Formula	Space group	Case	Functional	EA [eV]
aluminum orthotantalate	P2/c, monoclinic	(001) surface plane, 4.9 Å film	PBE	4.04